When the reaction cyclo[CH(SiCl)CHCHCHCH]* → (Cp)* + SiCl* on Sc/Si-terminated ScSi(010) (axes c < a < b) is calculated with harmonic transition-state theory on rev-vdW-DF2 (remark: this method missed its lab check on barriers; the path may rise further; only an estimate, as no saddle converged), the log10 of the forward rate coefficient in s⁻¹ at 200 °C is 10.1, the log10 of the forward rate coefficient in s⁻¹ at 300 °C is 10.3 and the log10 of the forward rate coefficient in s⁻¹ at 400 °C is 10.5. When the reaction CH3CH2CH* → CH3CH2C* + H* on Al-terminated Ni2Al3(10-11) is calculated with harmonic transition-state theory on rev-vdW-DF2 (remark: this method missed its lab check on barriers), the log10 of the forward rate coefficient in s⁻¹ at 200 °C is 0.5, the log10 of the forward rate coefficient in s⁻¹ at 300 °C is 2.7, the log10 of the forward rate coefficient in s⁻¹ at 400 °C is 4.3 and the log10 of the reverse rate constant in s⁻¹ at 300 °C, per site at unit coverages is -2.1. When the Mo(C6H6)2* → Mo(C6H6)* + C6H6* step on Si-terminated tetragonal-phase MoSi2(112) at an H pre-coverage of 4.8 nm⁻² (1.65 nm² cell) is calculated with harmonic transition-state theory on r²SCAN+rVV10//rev-vdW-DF2 (remark: the same calculation in rev-vdW-DF2 missed its lab check on clean surfaces' barriers; the path may rise further; only an estimate, as no saddle converged; may be too fast, as any rise to the separated fragments isn't counted), the log10 of the forward rate coefficient in s⁻¹ at 200 °C is -8.3, the log10 of the forward rate coefficient in s⁻¹ at 300 °C is -4.7, the log10 of the forward rate coefficient in s⁻¹ at 400 °C is -2.1 and the log10 of the reactive sticking probability at 300 °C, assuming no blocking by the layer is -11.3. We ran harmonic transition-state theory on optB88-vdW//rev-vdW-DF2 on Cl transfer to the surface (NbCl5* → NbCl4* + Cl*) on the Si-terminated NbSi2(10-12) slab with a preadsorbed H layer of 9.8 atoms nm⁻² (1.53 nm² cell) (remark: the same calculation in rev-vdW-DF2 missed its lab check on clean surfaces' barriers; the surface itself rearranges; the layer rearranges into a higher form than its reference, and a lower one may exist; may be too fast, as any rise to the separated fragments isn't counted) and found that its log10 of the forward rate coefficient in s⁻¹ at 200 °C is 10.5, its log10 of the forward rate coefficient in s⁻¹ at 300 °C is 10.9, its log10 of the forward rate coefficient in s⁻¹ at 400 °C is 11.2 and its log10 of the reactive sticking probability at 300 °C, assuming no blocking by the layer is 0.0.